monoclinic K2CdThTe3S (#6) was studied in r2SCAN, where its hole mass (harmonic mean over directions) equals 0.682 m_e and its highest zone-centre vibration of the computed cell equals 359.3 cm⁻¹.
Within PBEsol+D3, tetragonal K5PS (#123) (remark: doubtful) is found to have a hole mass (harmonic mean over directions) of 0.627 m_e.
rhombohedral CsNCO (#160) was studied in LAK (remark: doubtful), where its hole mass (harmonic mean over directions) equals 2.737 m_e.
Within r²SCAN-L, monoclinic SiPtO4 (#10) is found to have a hole mass (harmonic mean over directions) of 1.302 m_e.